compound & case & theory & density of states within about 0.4 eV of the Fermi level [states/eV per atom] \\
\hline
4Hb-TaSe$_{2}$ & P replacing Se (P$_\text{Se}$) (site 1 of 2), substitution level 1/24 & HSE06+D3(BJ) & 0.420 \\